Computed values

formula & system & method & remark & result \\
\hline
reaction Mo(N(CH3)2)4* → Mo(N(CH3)2)3* + N(CH3)2* on Si-terminated tetragonal MoSi2(112) precovered with 4.8 H per nm² & 1.65 nm² cell & rev-vdW-DF2 & this method missed its lab check on clean surfaces' barriers; the saddle has no imaginary mode on a rigid slab; the surface itself rearranges; any barrier to entering the layer is left out & transition-state level on the energy profile, with the gas-phase reactant as zero -2.76 eV \\
HCOOH* dissociation to COOH* + H* on F/Ir(211) with 12.8 F atoms/nm² & 1.09 nm² cell & r2SCAN+rVV10//rev-vdW-DF2 & the same calculation in rev-vdW-DF2 missed its lab check on clean surfaces' barriers; the layer rearranges into a higher form than its reference, and a lower one may exist; any barrier to entering the layer is left out & transition-state level on the energy profile, with the gas-phase reactant as zero -0.19 eV \\
reaction Rh(CH2CHCHCH2)(Cp)* → Rh(CH2CHCCH2)(Cp)* + H* on Rh(111) precovered with 10.2 O per nm² & 1.57 nm² cell & rev-vdW-DF2 & this method missed its lab check on clean surfaces' barriers; any barrier to entering the layer is left out & transition-state level on the energy profile, with the gas-phase reactant as zero -0.39 eV \\
MoOF4* dissociation to MoOF3* + F* on O/Mo(110) with 10.7 O atoms/nm² & 1.12 nm² cell & rev-vdW-DF2 & this method missed its lab check on clean surfaces' barriers; the layer has a lower arrangement that the search missed; the layer rearranges into a higher form than its reference, and a lower one may exist & transition-state level on the energy profile, with the gas-phase reactant as zero -1.25 eV; transition-state energy relative to that on the clean surface, both referenced to the gas phase 2.19 eV \\
the reaction N2H4* → 2 NH2* on Ru(10-15) precovered with 1.2 dmbd per nm² & 1.69 nm² cell, dmbd: 2,3-dimethylbutadiene & rev-vdW-DF2 & this method missed its lab check on clean surfaces' barriers; any barrier to entering the layer is left out & transition-state level on the energy profile, with the gas-phase reactant as zero -1.44 eV \\
the reaction Ni(CO)4* → Ni(CO)3* + CO* on Ni/Si-terminated NiSi(111) precovered with 4.3 I per nm² & 1.16 nm² cell & RPBE//rev-vdW-DF2 & - & transition-state level on the energy profile, with the gas-phase reactant as zero 2.24 eV \\
the reaction RhCl(CO)2* → RhCl(CO)* + CO* on Si-terminated MnP-type RhSi(011) (axes b < a < c) precovered with 20.2 Rh per nm² & 1.58 nm² cell & RPBE//rev-vdW-DF2 & the surface itself rearranges & transition-state level on the energy profile, with the gas-phase reactant as zero -3.04 eV \\
reaction AlH3(N(CH3)3)* → AlH3* + N(CH3)3* on Al/Sc-terminated Al3Sc(111) precovered with 6.9 Cl per nm² & 1.16 nm² cell & r2SCAN+rVV10//rev-vdW-DF2 & the same calculation in rev-vdW-DF2 missed its lab check on clean surfaces' barriers; only an estimate, as no saddle converged & transition-state level on the energy profile, with the gas-phase reactant as zero -0.59 eV; transition-state energy relative to that on the clean surface, both referenced to the gas phase 0.28 eV \\
reaction Al(N(CH3)2)3* → Al(N(CH3)2)2* + N(CH3)2* on Al-terminated θ-CuAl2(001) precovered with 1.1 iPr-amd per nm² & 1.83 nm² cell, iPr-amd: N,N'-diisopropylacetamidinate & optB88-vdW//rev-vdW-DF2 & the same calculation in rev-vdW-DF2 missed its lab check on clean surfaces' barriers & transition-state level on the energy profile, with the gas-phase reactant as zero -1.78 eV; transition-state energy relative to that on the clean surface, both referenced to the gas phase 0.17 eV \\